crystal & space group & case & functional & remark & result \\
\hline
RuAl & Pm-3m & cleavage on the (110) plane, cut between atomic planes 2.11 Å apart, with Ru and Al outermost on both sides & DFT (r2SCAN) & r2SCAN probably overstates the clean faces' magnetism & largest magnetic moment on any atom after complete rigid separation 0.40 Bohr magnetons \\
bare W(110) surface & - & reaction ZrCl4 → ZrCl3* + Cl* at a full inhibitor layer of (dimethylamino)trimethylsilane (bound by SiMe3(NMe2) → SiC5H14N* + ½ H2; 2.0 per nm²), less one molecule per cell,, slab cell with a surface area of 1.48 nm² & r2SCAN+rVV10 & - & Bader charge of the reacting W atom at the transition state 0.10 e; Bader charge of the reacting Zr atom at the transition state 1.79 e; Bader charge of the reacting Cl atom at the transition state -0.68 e \\
amorphous In-Ga-Zn oxide (In:Ga:Zn = 1:1:2) & - & Zn atom (bonded to 3 O at 1.84 to 2.03 Å), defect-free, quenched sample 1 & DFT (r2SCAN) & such values missed their lab check; a learned potential made the glass; the sign means little, as η is near 1 & electric quadrupole interaction constant C_Q(⁶⁷Zn) 46.9 MHz; asymmetry parameter η of the electric field gradient tensor 0.99 \\
breakup of the free negative ion NH2⁻ into NH and H⁻ fragments & - & - & ωB97M-V//ωB97X-D3(BJ) & not checked against measurements & dissociation energy (T = 0 K) 3.86 eV \\
amorphous In-Ga-Zn oxide (In:Ga:Zn = 1:2:1) & - & O atom (bonded to 1 In and 2 Ga at 1.84 to 2.14 Å), defect-free, quenched sample 3 & HSE06 on r2SCAN geometries & such values missed their lab check; a learned potential made the glass & ¹⁷O C_Q 5.02 MHz \\
atomic Cl adsorbed on dried amorphous SiO2, with strained, exposed Si and 1.4 free OH per nm² & - & coverage 0.69 per nm² & r2SCAN+rVV10 & one small patch, and a learned potential made the glass; the surface is metastable, as it has a lower form & net Bader charge of the adsorbate -0.76 e; ΔE_vac on adsorption 0.24 eV; modulus of the adsorbate's Hirshfeld-projected spin magnetic moment 0.03 Bohr magnetons \\
uncovered (111) face of CoSi2 with a terminal silicon–cobalt–silicon trilayer & - & O atom (in C4CoO4; bonded to C; O-C 1.15 Å; one of 6 alike) of reacted Co2(CO)8 (split into 2 × C4CoO4 (on Co and Si)), coverage = 0.91/nm2 & r2SCAN+rVV10 & other products may be lower & height above the topmost non-hydrogen atom of the adsorbate-free surface 2.8 Å \\
Si0.5Ge0.5(100)-(2×1), with one H on each dimer atom & - & etch step (*Ge)GeF3 + HF(g) + H2O(g) → *GeH + GeF4(g) + H2O(g) (HF breaking the last Ge-Ge back bond, with H2O as the proton's relay; once the site has reacted with 2 HF), 1.22 nm² cell & transition-state theory on ωB97M-V//r2SCAN+rVV10 & r2SCAN+rVV10 missed its lab check on barriers; one random arrangement of the alloy & log10(k/s⁻¹) from the adsorbed state at 25 °C -28.3; log10(k/s⁻¹) from the adsorbed state at 250 °C -11.4; log10(k/s⁻¹) from the adsorbed state at 600 °C -2.4 \\